Computed values

Q: What does r²SCAN give for a Zn atom (bonded to 4 O; 2.68 Å from the defect) (the lower in shift of 2 such) at interstitial H (charge +1; as a hydroxyl; nearest metals Zn at 2.5 Å, Zn at 2.5 Å, Zn at 2.5 Å, Zn at 2.6 Å and Zn at 2.7 Å) in amorphous In-Zn-O with In:Zn = 1:3 (remark: not checked against measurements; a learned potential made the glass; without the cell's charged background, about 0.2 eV higher per unit of positive charge; with the core hole its sign may differ)?
A: The initial-state ΔBE(Zn 1s) vs. the Zn mean in the defect-free film is -0.17 eV and the initial-state zinc 1s core-electron binding energy minus that of the same atom without the defect is -0.15 eV.